First-principles data

The reaction SiHCl3(g) + H* → SiHCl2* + HCl(g) (exchange with a surface group; the two bonds swap partners) at a surface Si atom on H-covered Si(001)-2×1 (2.36 nm² simulation cell) was studied in transition-state theory on RPBE//r²SCAN+rVV10 (remark: not checked against measurements), where its log10 of the rate in s⁻¹ per unoccupied site for gas-phase reactant at 1 Torr crossing the barrier at 400 °C equals -17.9, its log10 of the rate in s⁻¹ per unoccupied site for gas-phase reactant at 1 Torr crossing the barrier at 600 °C equals -13.2, its log10 of the rate in s⁻¹ per unoccupied site for gas-phase reactant at 1 Torr crossing the barrier at 800 °C equals -10.3 and its log10 of the rate in s⁻¹ per unoccupied site for gas-phase reactant at 1 Torr crossing the barrier at 1000 °C equals -8.2.